Within PBE, AlInCdO4 [R3m, #160] (remark: doubtful: the differences between the cells may be largely numerical noise or rounding) is found to have a directionally averaged hole effective mass (harmonic mean) of 2.920 m_0.